First-principles data

formula  space group  theory  calculated energy gap [eV]
Ba$_{2}$FeO$_{2}$F$_{2}$  I4/mmm, tetragonal  N12  0.0
Mg$_{4}$Si$_{3}$GeP$_{2}$As$_{6}$  P1, triclinic  B1WC  2.0